Computed values

Within RPBE//rev-vdW-DF2, cyclo[CH(CH2CH3)CH2CH2CH2CH2CH2](ads) on Ru(0001) (remark: the same calculation in rev-vdW-DF2 missed its lab check) is found to have a surface binding energy of the adsorbate, E_b (negative if bound) of 0.57 eV and an energy of formation from CH4(g) and H2(g) of 6.87 eV.

Within PBE0-D3(BJ)//ωB97X-D3(BJ), the reactant complex in the gas-phase reaction of MoOF4 with HOSiH2OSiH2OH to give Mo(OSiH2OSiH2OH)(OH)F4 (singlet; path: proton relay through the neighboring OH; second reactant: a molecular model of a pair of neighbouring silanols; surface modeled: silica) (remark: not checked against measurements) is found to have an enthalpy relative to the separated reactants at 298 K of -71.9 kJ/mol.

Within binary-encounter-Bethe (BEB) theory on Hartree-Fock orbitals with an ωB97M-V threshold, gaseous Ru(MeCp)(dmpd) (name: (2,4-dimethylpentadienyl)(methylcyclopentadienyl)ruthenium) (remark: not checked against measurements; Hartree-Fock's electronic state may differ from DFT's) is found to have a total ionisation cross section σ_ion for 8 eV electrons of 0.308 Å², a total ionisation cross section σ_ion for 10 eV electrons of 1.24 Å², a total ionisation cross section σ_ion for 12 eV electrons of 3.10 Å², a total ionisation cross section σ_ion for 15 eV electrons of 6.35 Å², a total ionisation cross section σ_ion for 20 eV electrons of 13.8 Å² and a total ionisation cross section σ_ion for 30 eV electrons of 24.8 Å².

cyclo[C(CH)CHCHCHCH](ads) on Rh(111) was studied in RPBE//rev-vdW-DF2 (remark: the same calculation in rev-vdW-DF2 missed its lab check), where its energy of formation from CH4(g) and H2(g) equals 7.48 eV.

gaseous HfCl2(NEtMe) (name: dichloro(ethylmethylamido)hafnium) was studied in ωB97M-V//ωB97X-D3(BJ), where its weight of Hf-centered 5d orbitals in the vertical-ionization hole orbital equals 62 %, its weight of Hf-centered 6s orbitals in the vertical-ionization hole orbital equals 32 %, its portion of the vertically ionised orbital falling outside the shells occupied in the free atoms equals 6 % and its RMS radius of the orbital vacated by vertical ionization equals 1.6 angstrom.

the reaction cyclo[CH(SiH2)CHCHCHCH]* → cyclo[CH(SiH)CHCHCHCH]* + H* on Si-terminated C49-TiSi2(021) (axes a < c < b) was studied in harmonic transition-state theory on rev-vdW-DF2 (remark: this method missed its lab check on barriers; the saddle has no imaginary mode on a rigid slab; the surface itself rearranges; the barrier may be too low, as DFT didn't follow the whole path), where its log10 k_fwd (s⁻¹) at 200 °C equals 9.6, its log10 k_fwd (s⁻¹) at 300 °C equals 10.2, its log10 k_fwd (s⁻¹) at 400 °C equals 10.7 and its log10 of the reverse rate constant in s⁻¹ at 300 °C, per site at unit coverages equals 5.6.

Within HSE06+D3(BJ)//r2SCAN+rVV10, Rh/H/Si(100)-(2×1) (single Rh adatom, one H per dimer atom) (including reactions with the surface) (remark: the same calculation in r2SCAN+rVV10 missed its lab check; an atom lies within the surface; it reacts with the surface, and a lower structure may well be missing) is found to have an E_b = E_slab + E_atom − E_slab+atom of 4.42 eV.

Within r2SCAN+rVV10//rev-vdW-DF2, the reaction RhCp(CO)2* → RhCp(CO)* + CO* on Si-terminated MnP-type RhSi(011) (axes b < a < c) (remark: the same calculation in rev-vdW-DF2 missed its lab check; the barrier may be too low, as DFT didn't follow the whole path) is found to have an activation energy from the adsorbed reactant of 0.48 eV and a transition-state energy relative to the gas-phase reactant of -1.74 eV.

Within r2SCAN, an O atom (bonded to 4 In; 3.24 Å from the defect) at interstitial H (charge +1; as a hydroxyl; nearest metals In at 2.6 Å, In at 2.6 Å, In at 2.7 Å, In at 3.1 Å and In at 3.3 Å) in amorphous mixed oxide of indium, gallium and zinc in the atomic proportions 3:1:2 (remark: not checked against measurements; a learned potential made the glass; without the cell's charged background, about 0.2 eV higher per unit of positive charge; with the core hole its sign may differ) is found to have an O 1s XPS binding energy shift (initial-state approximation) referenced to the mean of all O sites in the defect-free film of 0.06 eV and an initial-state ΔBE(O 1s) vs. the same atom without the defect of 0.14 eV.

the loss of one B atom from adsorbed BBB to the Ni/Si-terminated NiSi(111) surface, leaving B2* and B* was studied in harmonic transition-state theory on optB88-vdW//rev-vdW-DF2 (remark: the same calculation in rev-vdW-DF2 missed its lab check on barriers; the saddle has no imaginary mode on a rigid slab; the barrier may be too low, as DFT didn't follow the whole path), where its log10 of the reverse rate constant in s⁻¹ at 300 °C, per site at unit coverages equals 3.3.

the gas-phase dissociation BCl2(OSiMe3) → BCl2 + OSiMe3 was studied in r2SCAN-D4//ωB97X-D3(BJ) (remark: not checked against measurements), where its BDE(0 K) equals 6.14 eV.

Within transition-state theory with Eckart tunneling on PBE0-D3(BJ)//ωB97X-D3(BJ), the gas-phase ligand-exchange reaction PtCl2(CO)2 + Zn(C2H5)2 → Pt(C2H5)Cl(CO)2 + Zn(C2H5)Cl (remark: not checked against measurements) is found to have a common logarithm of the high-pressure limiting rate coefficient in cm³ molecule⁻¹ s⁻¹ at 100 °C of -18.8, a common logarithm of the high-pressure limiting rate coefficient in cm³ molecule⁻¹ s⁻¹ at 200 °C of -18.2, a common logarithm of the high-pressure limiting rate coefficient in cm³ molecule⁻¹ s⁻¹ at 300 °C of -17.8 and a common logarithm of the high-pressure limiting rate coefficient in cm³ molecule⁻¹ s⁻¹ at 400 °C of -17.5.

Within rev-vdW-DF2, the reaction Ir(CH2CHCHCH2)* + O* → Ir* + CH2CHCHCH2O* on Ir(211) (remark: this method missed its lab check; the saddle is only one stage's, and another may be higher; a much lower path may exist; DFT didn't follow the whole path) is found to have an activation barrier from reactants adsorbed at infinite separation of 2.84 eV.

An Au dopant on a Ga site in β-Ga2O3 (octahedrally coordinated Ga site, q = +2, defect density 1e20 cm⁻³, without phonon-carrier scattering) was studied in PBEsol (partly with r2SCAN force constants) + T-matrix and Boltzmann transport (remark: the same calculation in r2SCAN missed its lab check on dopants that give free carriers; the defect's scattering is probably a little low), where its mode-averaged phonon-defect scattering rate at ν = 1.5 THz equals 3.7 ns⁻¹, its mode-averaged phonon-defect scattering rate at ν = 2 THz equals 16 ns⁻¹, its mode-averaged phonon-defect scattering rate at ν = 3 THz equals 53 ns⁻¹, its mode-averaged phonon-defect scattering rate at ν = 4 THz equals 58 ns⁻¹ and its mode-averaged phonon-defect scattering rate at ν = 6 THz equals 84 ns⁻¹.

The reaction O-H* + SiH2Cl2 → O-SiH2Cl* + HCl on amorphous Al2O3 surface bearing 7.2 OH groups per nm² (at a gas pressure of 10 Pa, in a 1.11 nm² simulation cell) was studied in transition-state theory on optB88-vdW//r2SCAN+rVV10 (remark: r2SCAN+rVV10 missed its lab check on sticking probabilities; includes a surface proton's move; one patch of a glass that a learned potential made; other bonds change too; the saddle covers only part of the step; the slab has a lower form), where its activation energy of the reaction from the adsorbed state, from the local Arrhenius slope at 250 °C equals 0.19 eV and its base-10 logarithm of the unimolecular rate constant from the adsorbed state in s⁻¹ at 250 °C equals 10.9.

Within r2SCAN, an Ag dopant on a Zn site in ZnO (spin state with total moment 1 μB for defect charge 0 and 0 μB for defect charge -1) (remark: from an extrapolated curve; such barriers missed their lab check, and real ones can be far lower) is found to have a Marcus electron-capture barrier, q = 0 of 0.03 eV, a classical barrier to hole trapping by the defect in charge state -1, from configuration-coordinate curves of 0.00 eV and a Marcus hole-capture barrier, q = -1 of 0.00 eV.